Calculated properties

| Crystal | Method | Remark | ETS − EIS, with the reactants adsorbed separately as the initial state [eV] |
|---|---|---|---|
| reaction CH2CHCH2* + O* → CH2CHCH* + OH* on the Rh(111) surface | r2SCAN+rVV10//rev-vdW-DF2 | the same calculation in rev-vdW-DF2 missed its lab check; the slab's lower magnetic state isn't used | 1.54 |
| surface reaction between Zn(C2H5)2F* and RuF4* giving Ru(C2H5)F4* and Zn(C2H5)F* on ruthenium (0001) | rev-vdW-DF2 | this method missed its lab check; only an estimate, as no saddle converged | 0.54 |
| reaction CH3C(CH2)N* + O* → CH3C(CH)N* + OH* on the Mo(321) surface | rev-vdW-DF2 | this method missed its lab check | 1.18 |